Formula	System	Functional	Remark	Length of the newly formed C-Al bond in the product [Å]
alpha-AlF3 (01-12), 6-fold coordinated site	ligand transfer F* + Al(C2H5)3 → C2H5* + AlF(C2H5)2, which hands C2H5 to a top Al atom (originally bonded to 6 F), lateral cell area of 1.92 nm²	r2SCAN+rVV10	the product has a lower form	1.96